Calculated properties

| formula | symmetry | method | remark | formation energy [eV/atom] |
|---|---|---|---|---|
| tetragonal Hf4NiP | P4/mcc | HSE06 hybrid DFT | - | -0.66 |
| trigonal SnW3Se5Te3 | P3m1 | HSE06 hybrid DFT | doubtful: it includes the strain energy of another functional's geometry | -0.04 |